First-principles data

We ran harmonic transition-state theory on optB88-vdW//rev-vdW-DF2 on the decomposition of surface-bound CH3 to surface-bound CH2 and hydrogen adatom on Rh(111) (remark: the same calculation in rev-vdW-DF2 missed its lab check on barriers) and found that its log10(k_f/s⁻¹) at 200 °C is 9.1, its log10(k_f/s⁻¹) at 300 °C is 9.8, its log10(k_f/s⁻¹) at 400 °C is 10.2 and its 300 °C reverse rate constant per site at unit coverages, log10(k/s⁻¹) is 7.9.
When Rh(C2H5)F3(a) → Rh(C2H5)F2(a) + F(a) on RhAl(110)-Al/Rh is calculated with RPBE//rev-vdW-DF2 (remark: this method puts whole depositions too far uphill), the reaction energy with each species adsorbed separately is -0.46 eV.
When the gas-phase dissociation Mn(MeCp)(CO)3 → Mn(CO)3 + MeCp is calculated with B2GP-PLYP-D3(BJ)//ωB97X-D3(BJ) (remark: not checked against measurements; the double hybrid and the other functionals disagree; spin-contaminated), the bond dissociation energy D_0 is 6.44 eV.
When the gas-phase ligand-exchange reaction RuOF4 + Al(CH3)3 → RuO(CH3)F3 + Al(CH3)2F is calculated with PBE0-D3(BJ)//ωB97X-D3(BJ) (remark: not checked against measurements), the enthalpy of reaction at 298 K is -232.3 kJ/mol.
When an unsupported 2.97-nm-thick nanosheet with (111) faces, made of CoSi2 (Fm-3m) (29 atomic layers, both faces Si-terminated and cut 1.53 Å above the next Si layer, 300 K, current along [10-1]) is calculated with r2SCAN (remark: not checked against measurements), the ballistic conductance per unit width is 28.0 G₀/nm, the area-specific ballistic conductance G_bal/A is 0.732 ×10¹⁵ S/m², the ballistic conductance per area normalized to the bulk value is 0.917 and the σ/σ_bulk (same constant τ) is 0.763.
We ran a mean-field microkinetic model on rev-vdW-DF2 (worse than guessing on published processes) on the RuO4/N2H4 thermal ALD process for Ru on Ru(10-11) (doses: 10 Pa for 2 s then 100 Pa for 10 s, with 5 s purges) (remark: this model missed its lab check; the precursor may go on decomposing, so the real window may end far lower; the film may be impure) and found that its onset temperature of the ALD window in a scan from 50 to 400 °C is 175 °C and its highest temperature of the ALD window, scanned from 50 to 400 °C is 375 °C.
We ran ωB97M-V//ωB97X-D3(BJ) on gaseous HfCl3(OtBu) (name: (tert-butoxo)trichlorohafnium) and found that its Hf 5d character of the added electron's orbital in the geometry-optimised anion is 59 %, its Hf 6s character of the added electron's orbital in the geometry-optimised anion is 25 %, its Cl 3p character of the added electron's orbital in the geometry-optimised anion is 7 %, its proportion of the added electron's orbital lying outside the occupied shells of the free atoms at the optimized anion geometry is 7 % and its √⟨r²⟩ of the excess-electron orbital at the anion's equilibrium structure is 1.8 Å.
We ran r2SCAN+rVV10 on a freestanding Ga2O3 membrane with (-201) faces and 6 cation layers, taken from the β polymorph (C2/m) (indexed on a 12.2 × 3.0 × 5.8 Å cell, 2×1 cell, with 2 × (O replaced by NH) on each face per 45 Å² cell) (remark: not checked against measurements; sensitive to the arrangement of H; the k-mesh can miss a band edge) and found that its mean electron affinity χ of the two faces, referenced to the bulk conduction band minimum is 4.04 eV.
We ran r2SCAN on the O_i-O_i complex in α-Al2O3 (charge -2) (remark: such values missed their lab check, which had only other elements) and found that its defect-induced change in the 2p binding energy of one aluminum atom 1.5 Å from the center of the defect (initial-state model, relative to the perfect crystal) is -0.44 eV, its initial-state ΔE_B(Al 2p), defective minus perfect crystal, for a single atom 1.9 Å from the defect centre (lower signed value of 2 site types there) is -0.77 eV, its Al 2p BE(defective) − BE(pristine), initial state only, single atom, higher-valued of 2 kinds of site at 1.9 Å from the defect centre is -0.65 eV, its defect-induced change in the 2p binding energy of one aluminum atom 2.0 Å from the center of the defect (initial-state model, relative to the perfect crystal) is -1.06 eV, its defect-induced change in the 2p binding energy of one aluminum atom 3.1 Å from the center of the defect (initial-state model, relative to the perfect crystal) is -0.53 eV and its defect-induced change in the 2p binding energy of one aluminum atom 3.2 Å from the center of the defect (initial-state model, relative to the perfect crystal) is -0.51 eV.
When a near-interface Ga dangling bond backed by three N, Al2O3 on Al0.25Ga0.75N(0001) (0.9 Å into the Al0.25Ga0.75N from interface 1, the Ga face, (0001), of Al0.25Ga0.75N against Al2O3, total charge 0, reaction: Ga-H + HF → Ga-F + H2) is calculated with r2SCAN (remark: one path at one site in one model; an end point may not be fully relaxed; the products have a lower arrangement; not checked against measurements), the reverse barrier is 0.84 eV and the ΔE_rxn is -0.59 eV.
When one Ni atom on free-standing pristine monolayer GaS is calculated with RPBE on r2SCAN+rVV10 geometries (remark: the same calculation in r2SCAN+rVV10 missed its lab check), the binding energy at the global-minimum site with respect to the free atom, positive if bound is 3.11 eV and the saddle-point energy for passing through, measured from the free-atom limit is -1.48 eV.
When the gas-phase oxidative addition Rh(C2H4)Cp + H2 → RhH2(C2H4)Cp is calculated with PBE0-D3(BJ)//ωB97X-D3(BJ) (remark: the same calculation in ωB97M-V missed its lab check on transition metals' reaction enthalpies), the enthalpy of reaction at 298 K is -115.9 kJ/mol.
We ran r2SCAN+rVV10 on trisilylamine adsorbed on Si0.5Ge0.5(100)-(2×1), with one Cl on each dimer atom (coverage 0.82 per nm², intact) (remark: one random arrangement of the alloy; at best metastable, as a reacted form is lower in r2SCAN+rVV10) and found that its net QTAIM charge of the adsorbate is 0.01 e and its adsorption-induced vacuum level shift is 0.00 eV.
We ran rev-vdW-DF2//r2SCAN+rVV10 on the reaction Hf(NMe2)4 → Hf(NMe2)3* + NMe2* (Hf(NMe2)4 = tetrakis(dimethylamido)hafnium) at a full inhibitor layer of pyridine (bound by pyridine → C5H4N* + ½ H2; 4.7 per nm²) on Cu (111), bare (1.48 nm² cell) (remark: not checked against measurements; from a constrained structure, not a true saddle; the inhibitors move aside, over an unknown barrier) and found that its E_TS relative to the separated reactants is 3.80 eV and its surface reaction barrier starting from the adsorbed state is 4.35 eV.
When a free-standing HfO2 slab (parent phase: monoclinic P21/c, orientation: (011), cation layers: 8) (at +3% biaxial strain, bare) is calculated with r2SCAN+rVV10 (remark: not checked against measurements; the k-mesh can miss a band edge), the ionisation potential averaged over the two faces is 6.35 eV, the electron affinity E_vac − E_C (avg. of both sides) is 1.92 eV and the computed band gap (counting any surface states) is 4.43 eV.
We ran harmonic transition-state theory on RPBE//rev-vdW-DF2 on CH2CC(ads) → CHCC(ads) + H(ads) on Al-terminated RuAl(100) and found that its log10(k_f/s⁻¹) at 200 °C is 0.4, its log10(k_f/s⁻¹) at 300 °C is 2.8, its log10(k_f/s⁻¹) at 400 °C is 4.4 and its 300 °C reverse rate constant per site at unit coverages, log10(k/s⁻¹) is 3.7.
We ran HSE06 on an adatom of Cr on free-standing monolayer 2H-WSe2 (remark: not checked against measurements) and found that its binding energy of the free neutral atom to the sheet (positive if bound) is 0.40 eV.
When the Al_Ta-V_Ta complex in Ta (Im-3m) (in the lowest form on its migration path) is calculated with r2SCAN (remark: a rival form or path lies close; the same calculation in PBEsol missed its lab check), the relaxation volume ΔV_rel is -10.9 Å^3.
We ran HSE06 on r2SCAN geometries on the γ-line for a rigid shift of 1/2[1-10] on the (111) plane of InP (F-43m) (in the shuffle set, with 2×10²⁰ free holes per cm³) (remark: not checked against measurements) and found that its unstable SFE with both in-plane and out-of-plane relaxation is 953 mJ/m².
We ran RPBE//rev-vdW-DF2 on adsorbed MoOI on Mo(111) (remark: the same calculation in rev-vdW-DF2 missed its lab check on binding energies) and found that its harmonic Gibbs free energy of adsorption at 10 Pa and 200 °C is -4.42 eV, its harmonic Gibbs free energy of adsorption at 10 Pa and 300 °C is -4.12 eV and its harmonic Gibbs free energy of adsorption at 10 Pa and 400 °C is -3.83 eV.
We ran r2SCAN on HSE06 geometries on the point defect Fe_Si in low quartz (SiO2) (charge -1, spin 5/2, about C2 symmetry, nucleus: O with 2 Si at 1.61 to 1.63 Å, 4.31 Å from the atom with the most spin, mean of 2 alike) and found that its nuclear quadrupole coupling constant of ¹⁷O is -4.83 MHz and its Voronoi spin population of the atom is 0.006 electrons.
We ran B3LYP-D4/C-PCM with 12 explicit outer waters on [Ru(C4H5O4)(OH)(H2O)4]⁺(aq) (octahedral, doublet, ligand bound by 1 carboxyl O, protonated at carboxyl O; ligand, in any protonation state: succinate) and found that its average Ru–O(carboxyl) bond length is 2.059 Å, its average Ru–O(hydroxide) bond length is 1.962 Å, its mean Ru–O(aqua) distance is 2.083 Å, its n_HB donated to outer-shell waters is 7 and its hydrogen-bond number N_HB (donor: outer waters, acceptor: solute) is 6.
When gaseous ZnCl2(OH2) (name: aquadichlorozinc) is calculated with ωB97M-V without VV10//ωB97X-D3(BJ) (remark: not checked against measurements), the average static electronic dipole polarizability is 9.00 Å^3.
When pseudomorphic gold on ruthenium (0001) (2 monolayers) is calculated with r2SCAN+rVV10, the work function (WF) is 5.36 eV, the shortest distance between the first layer and substrate Ru atoms is 2.89 Å, the QTAIM (Bader) charge per atom of the first layer is -0.09 e, the magnitude of the topmost atomic layer's Hirshfeld magnetic moment per atom (spin only) is 0.00 Bohr magnetons and the d-band center (ε_d) of the topmost layer relative to E_F is -3.97 eV.
When substitutional titanium (Ti_Zn) with additional hydrogen near the a-Al2O3/a-InGaZn4O7 heterointerface (2.3 Å into the amorphous InGaZn4O7 from interface 1) is calculated with HSE06 (remark: one site in one model; a metastable level; the glass itself may hold the carrier; includes a wider rearrangement of the stack; a lower state of another sort isn't counted; this method missed its lab check), the ε(+2/+1) − E_VBM, a-InGaZn4O7 is 2.33 eV.
We ran optB88-vdW//r2SCAN+rVV10 on the reaction O-H* + Ru(EtCp)(dmpd) → O-Ru(EtCp)* + Hdmpd (Ru(EtCp)(dmpd) = (2,4-dimethylpentadienyl)(ethylcyclopentadienyl)ruthenium) on native copper oxide modeled as Cu2O(100) with 5.6 bridging OH nm⁻² (1.43 nm² cell) (remark: r2SCAN+rVV10 missed its lab check on barriers; crowded by its periodic images; the saddle may be that of another motion) and found that its surface reaction barrier starting from the adsorbed state is 1.21 eV.
When an O atom (bonded to 4 In at 2.13 to 2.55 Å) in amorphous In-Ga-Zn oxide (In:Ga:Zn = 5:1:6) (defect-free, quenched sample 3) is calculated with r2SCAN with semicore states (remark: such values missed their lab check; a learned potential made the glass), the ¹⁷O quadrupolar coupling constant C_Q is 2.73 MHz.
When the point defect Fe_Si in beta-Si3N4 (charge -2, spin 2, about Cs symmetry, nucleus: Fe with 4 N at 1.95 to 1.97 Å, part of the defect and with the most spin) is calculated with DD-PBE0 on HSE06 geometries (remark: transition-metal guests' couplings missed their lab check; the orbital term is left out, and may be large), the ⁵⁷Fe isotropic HFC constant is -14.9 MHz and the ⁵⁷Fe dipolar hyperfine parameter A_dip (A∥ = A_iso + 2A_dip) is -5.48 MHz.
When SiCl3I* ⟶ SiCl2I* + Cl* at the Si-terminated (011) facet of IrSi (lattice constants b < a < c) is calculated with rev-vdW-DF2 (remark: this method missed its lab check; further bonds break past the saddle), the activation energy (E_a) relative to the adsorbed reactant state is 0.59 eV and the transition-state energy relative to the gas-phase reactant is -0.04 eV.
When an O atom (bonded to 1 In and 3 Ga; 2.43 Å from the defect) at an O vacancy holding one H (charge -1; as H on metal; the missing O was bonded to 2 In and 2 Ga; nearest metals Ga at 1.9 Å, Ga at 2.4 Å, In at 2.5 Å, In at 2.6 Å and In at 2.7 Å) in non-crystalline In-Ga oxide of metal composition In:Ga = 1:2 is calculated with LAK on r2SCAN geometries (remark: such values missed their lab check; a learned potential made the glass; metals trap two of the electrons, and in HSE06 such forms are almost never as stable as charge +1), the ¹⁷O quadrupolar coupling constant C_Q is 2.59 MHz.
When gaseous BCl2(PH3) (name: dichloro(phosphine)boron) is calculated with B2GP-PLYP-D3(BJ)//ωB97X-D3(BJ) (remark: not checked against measurements), the vertical ionization energy is 6.54 eV, the adiabatic ionization potential is 6.07 eV, the vertical electron affinity EA_v is 0.16 eV and the adiabatic electron affinity (AEA) is 0.84 eV.
We ran r2SCAN+rVV10//rev-vdW-DF2 on acac adsorbed on Al/Ni-terminated NiAl(110) (acac: acetylacetonate) (remark: the same calculation in rev-vdW-DF2 missed its lab check) and found that its E_form (ref. CH4(g), H2O(g), H2(g)) is 4.61 eV.